TiTaWVC2 (space group Pm)
functional: DFT-PBE
cell volume per atom: 12.6 Å^3/atom

rhombohedral TaNb₂VC₄ (space group R3m, rhombohedral), +1.5% uniaxial strain along [0001], other dimensions held
functional: MACE-MPA-0 (machine-learned potential)
strain energy: 3.764 meV per atom
σ (uniaxial, tension positive): 7.363 GPa